Calculated properties

Q: What does r2SCAN give for Ca2 Ge1 Zn5 (space group Cmcm)?
A: The spectral width of the indefinite-permittivity range is 0.00 eV and the average interband ε₂ between 800 and 2500 nm is 43.

Q: What does r²SCAN+rVV10 give for Pd1 Se2 Te2 (space group C2/m)?
A: The spectral width of the indefinite-permittivity range is 0.00 eV and the average interband ε₂ between 800 and 2500 nm is 26.

Task: estimate the r2SCAN result for Cu2 Ti2 Zn1 (space group Cmmm).
Answer: spectral width of the indefinite-permittivity range 0.00 eV and average interband ε₂ between 800 and 2500 nm 39

Task: estimate the r2SCAN result for Pd1 Rh3 Zn4 (space group I4/mmm).
Answer: spectral width of the indefinite-permittivity range 0.00 eV and average interband ε₂ between 800 and 2500 nm 21

Q: What does r2SCAN give for Ca3 Ga2 Rh4 (space group C2/m)?
A: The spectral width of the indefinite-permittivity range is 0.00 eV and the average interband ε₂ between 800 and 2500 nm is 28.

Q: What does r2SCAN give for Ca2 Ge1 Ni3 (space group P63/mmc)?
A: The spectral width of the indefinite-permittivity range is 0.00 eV and the average interband ε₂ between 800 and 2500 nm is 36.

Q: What does r2SCAN give for Ti6Ge2Si (space group P-62m)?
A: The spectral width of the indefinite-permittivity range is 0.00 eV and the average interband ε₂ between 800 and 2500 nm is 37.

Q: What does r2SCAN give for Cr1 Rh2 Sc1 (space group P4/mmm)?
A: The spectral width of the indefinite-permittivity range is 0.00 eV and the average interband ε₂ between 800 and 2500 nm is 47.

Task: estimate the r2SCAN result for Ag1 Mg2 Sn1 (space group P4/mmm).
Answer: spectral width of the indefinite-permittivity range 0.00 eV and average interband ε₂ between 800 and 2500 nm 36

Q: What does r2SCAN give for BaCoSi2 (space group R-3m)?
A: The spectral width of the indefinite-permittivity range is 0.00 eV and the average interband ε₂ between 800 and 2500 nm is 28.

Task: estimate the r2SCAN result for Au4In3 (space group I4/mmm).
Answer: spectral width of the indefinite-permittivity range 0.00 eV and average interband ε₂ between 800 and 2500 nm 70

Q: What does r2SCAN give for PdIn2 (space group I4/mcm)?
A: The spectral width of the indefinite-permittivity range is 0.00 eV and the average interband ε₂ between 800 and 2500 nm is 44.